Q: What does r2SCAN+rVV10 give for cubic AlLa$_{3}$SrTe$_{3}$(1 0 0) surface [Pm-3m]?
A: The surface energy σ is 0.60 J m-2.

Q: What does r2SCAN meta-GGA give for cubic Al$_{12}$Os(2 1 1) surface [Im-3]?
A: The surface energy σ is 1.19 J m-2.